Computed values

According to r2SCAN meta-GGA, a H–vacancy defect pair (Hᵢ–V_{Si}) in β-Si₃N₄ (q = -3) (remark: such values missed their lab check; the frozen core may make Si's shifts 10 to 20% too large) has a defect-induced change in the 2p binding energy of one silicon atom 2.6 Å from the center of the defect (initial-state model, relative to the perfect crystal) of -1.45 eV, a defect-induced change in the 2p binding energy of one silicon atom 2.7 Å from the center of the defect (initial-state model, relative to the perfect crystal) of -1.52 eV, an initial-state Si 2p core-level binding-energy shift relative to the perfect crystal, averaged over 2 atoms 2.9 Å from the defect center of -2.35 eV, an initial-state Si 2p core-level binding-energy shift relative to the perfect crystal, averaged over 2 atoms 3.1 Å from the defect center of -2.22 eV and an initial-state Si 2p core-level binding-energy shift relative to the perfect crystal, averaged over 2 atoms 3.2 Å from the defect center of -2.30 eV. According to r2SCAN meta-GGA, P on C's site next to interstitial N in 4H-SiC (space group P63mc) (4H polytype, charge 0, on the C site with 4 Si at 1.88 to 1.90 Å) (remark: such values missed their lab check; the frozen core may make Si's shifts 10 to 20% too large) has a defect-induced change in the 2p binding energy of one silicon atom 1.6 Å from the center of the defect (initial-state model, relative to the perfect crystal) of 0.14 eV, a defect-induced change in the 2p binding energy of one silicon atom 1.9 Å from the center of the defect (initial-state model, relative to the perfect crystal) of -0.36 eV, a defect-induced change in the 2p binding energy of one silicon atom 2.5 Å from the center of the defect (initial-state model, relative to the perfect crystal) of -0.10 eV, a defect-induced change in the 2p binding energy of one silicon atom 2.6 Å from the center of the defect (initial-state model, relative to the perfect crystal) of -0.60 eV, a defect-induced change in the 2p binding energy of one silicon atom 3.1 Å from the center of the defect (initial-state model, relative to the perfect crystal) of 0.13 eV and a defect-induced change in the 2p binding energy of one silicon atom 3.3 Å from the center of the defect (initial-state model, relative to the perfect crystal) of 0.09 eV.